| Formula | Case | Method | Remark | Binding energy Eb of the sulfur 2p3/2 level with respect to the vacuum level of the surface without adsorbates (calibrated to one measured line) [eV] |
|---|---|---|---|---|
| fluorinated m-HfO₂(001) with 7.6 bridging F/nm² | S atom (bonded to H and C, and to Hf of the surface; donating an H bond to O) of intact adsorbed EtSH, adsorbate coverage of 0.95 per nm² | r2SCAN ΔSCF on r2SCAN+rVV10 geometries | its lab check passed, but had no case like this; one of several forms of this termination; the surface is metastable, as it has a lower form | 169.14 |
| pristine surface of amorphous Al₂O₃ | S atom (in C2H5S; bonded to C, and to Al of the surface) of reacted EtSH (split into C2H5S (on Al) and H (on O)), adsorbate coverage of 0.90 per nm² | r2SCAN ΔSCF on r2SCAN+rVV10 geometries | its lab check passed, but had no case like this; one small patch, and a learned potential made the glass; other products may be lower | 166.98 |